compound & space group & system & method & remark & result \\
\hline
Hg2CdTe3 & Cc & interstitial Br & a hydrogen-like model (on r2SCAN+rVV10's band mass) & a hydrogen-like estimate & donor depth below Ec 0.00 eV; deepest defect level measured from the nearest band edge 0.00 eV \\
BaSrO2 & R-3m & Ag interstitial (Ag_i) & r2SCAN, against HSE06's band edges & - & donor depth below Ec 0.40 eV; deepest defect level measured from the nearest band edge 0.84 eV \\
WZ InP & - & Hg interstitial (Hg_i) & r2SCAN+rVV10, against HSE06's band edges & - & donor depth below Ec 0.91 eV; deepest defect level measured from the nearest band edge 0.57 eV \\
Zr3O3N2 & Cmcm & Cl interstitial (Cl_i) & r2SCAN, against HSE06's band edges & - & donor depth below Ec 3.25 eV; deepest defect level measured from the nearest band edge 0.83 eV; acceptor ionisation energy (EA − EV) 0.83 eV \\
monoclinic Nb12WO33 & - & substitutional Ta on the W site (TaW) & r2SCAN, against HSE06's band edges & - & donor depth below Ec 2.09 eV; acceptor ionisation energy (EA − EV) 1.35 eV; deepest defect level measured from the nearest band edge 1.35 eV \\
monoclinic LaTaO4 & - & substitutional Ti on the Ta site (TiTa) & r2SCAN, against HSE06's band edges & - & donor depth below Ec 3.81 eV; acceptor ionisation energy (EA − EV) 1.22 eV; deepest defect level measured from the nearest band edge 1.22 eV \\
Bi2ZrO5 & Pnma & Co interstitial (Co_i) & r2SCAN, against HSE06's band edges & - & donor depth below Ec 0.65 eV; acceptor ionisation energy (EA − EV) 2.04 eV; deepest defect level measured from the nearest band edge 0.65 eV \\
Mg3V2O8 & Cmce & substitutional W on the vanadium site (W_V) & r2SCAN, against HSE06's band edges & - & donor depth below Ec 1.36 eV; deepest defect level measured from the nearest band edge 1.36 eV; defect-related photoluminescence (PL) peak energy 2.65 eV; classical capture barrier height in the configuration coordinate diagram 1.84 eV \\
Bi24V2O41 & P222 & substitutional Mn on the vanadium site (Mn_V) & r2SCAN, against HSE06's band edges & - & donor depth below Ec 2.14 eV; acceptor ionisation energy (EA − EV) 1.71 eV; deepest defect level measured from the nearest band edge 1.09 eV \\
Bi2Mo3O12 & P21/c & interstitial Cu & r2SCAN, against HSE06's band edges & - & donor depth below Ec 0.09 eV; deepest defect level measured from the nearest band edge 1.83 eV \\
InGa3N4 & Cm & substitutional vanadium on the Ga site & r2SCAN, against HSE06's band edges & - & donor depth below Ec 0.22 eV; deepest defect level measured from the nearest band edge 0.90 eV \\
Cs2LiNbO4 & Cmc21 & H interstitial (H_i) & r2SCAN, against HSE06's band edges & - & donor depth below Ec 1.99 eV; deepest defect level measured from the nearest band edge 1.99 eV; acceptor ionisation energy (EA − EV) 3.82 eV; formation energy of interstitial H⁺ with the Fermi level at the valence band maximum (H2 gas reference) -1.98 eV \\
Sb(N3)3 & P-1 & substitutional Mo on the Sb site (MoSb) & r2SCAN+rVV10, against HSE06's band edges & - & donor depth below Ec 1.62 eV; acceptor ionisation energy (EA − EV) 1.70 eV; deepest defect level measured from the nearest band edge 1.62 eV \\
YSc5N6 & C2/m & substitutional Hf on the Sc site (HfSc) & a hydrogen-like model (on r2SCAN's band mass) & a hydrogen-like estimate & donor depth below Ec 0.00 eV; deepest defect level measured from the nearest band edge 0.00 eV \\
MgCdZn2Se4 & I-42m & Cu interstitial (Cu_i) & a hydrogen-like model (on r2SCAN+rVV10's band mass) & a hydrogen-like estimate & donor depth below Ec 0.03 eV; deepest defect level measured from the nearest band edge 0.03 eV \\
zinc blende CdSe & - & As interstitial (As_i) & r2SCAN, against HSE06's band edges & - & donor depth below Ec 0.50 eV; acceptor ionisation energy (EA − EV) 1.37 eV; deepest defect level measured from the nearest band edge 0.74 eV \\